{"formula": "P42/nmc ZrO₂ containing 6.25 cation% Gd, 6.25 cation% Sc and compensating vacancies on 3.12% of O sites", "case": "stress-free, one quasi-random Zr28Gd2Sc2O62 cell", "xc": "r2SCAN+rVV10", "cell volume divided by the number of cation sites [Å³]": 33.65}
{"formula": "polar orthorhombic (Pca21) HfO2", "case": "(001) film at -3% biaxial strain", "xc": "r2SCAN+rVV10", "cell volume divided by the number of cation sites [Å³]": 31.78, "mean polar displacement of the anions from their fluorite sites [Å]": 0.308, "mean in-plane stress (tensile positive) [GPa]": -16.5}
{"formula": "wurtzite-structure GaN", "case": "(0001) film at -1% biaxial strain, lowest unconstrained path found for polarization reversal in 48 formula units", "xc": "r2SCAN+rVV10", "VTS per cation [Å³]": 22.71, "(c/a)_TS": 1.686, "calculated band gap (at the transition state) [eV]": 2.4}
{"formula": "(Ca, Ti)-codoped w-GaN with Ca on 16.7% and Ti on 16.7% of cation sites", "case": "(0001) film at 0% biaxial strain, one quasi-random Ga32Ca8Ti8N48 cell", "xc": "r2SCAN+rVV10", "cell volume divided by the number of cation sites [Å³]": 24.72, "c-to-a ratio": 1.589, "ū (cell-averaged internal parameter)": 0.3836, "mean in-plane stress (tensile positive) [GPa]": 0.0}
{"formula": "Mg/W co-doped tetragonal ZrO₂ (P42/nmc) with 3.12% Mg and 3.12% W on the cation sites", "case": "stress-free, one quasi-random Zr30MgWO64 cell", "xc": "r2SCAN+rVV10", "cell volume divided by the number of cation sites [Å³]": 33.68}
{"formula": "polar orthorhombic ZrO₂ (space group 29) with cation-site Mn at 9.38% and compensating O vacancies on 4.69% of the O sublattice", "case": "stress-free, one quasi-random Zr29Mn3O61 cell", "xc": "r2SCAN+rVV10", "remark": "a more distorted form of the stress-free polar phase is lower", "cell volume divided by the number of cation sites [Å³]": 33.79, "mean polar displacement of the anions from their fluorite sites [Å]": 0.229, "total magnetization of the cell, spin only, initialized ferromagnetically [Bohr magnetons]": 15}
{"formula": "HfO₂:(Y,Ta) in the polar Pca2₁ phase, on 12.5% and 12.5% of cation sites respectively", "case": "stress-free, one quasi-random Hf24Y4Ta4O64 cell", "xc": "r2SCAN+rVV10", "cell volume divided by the number of cation sites [Å³]": 33.51, "mean polar displacement of the anions from their fluorite sites [Å]": 0.284}
{"formula": "germanium-doped ZrO₂, antipolar orthorhombic phase (Pbca), dopant concentration 6.25% of cation sites", "case": "clamped to the polar phase's (001) plane at +3% biaxial strain, in its own lowest orientation, one quasi-random Zr30Ge2O64 cell", "xc": "r2SCAN+rVV10", "cell volume divided by the number of cation sites [Å³]": 34.65, "mean in-plane stress (tensile positive) [GPa]": 10.8}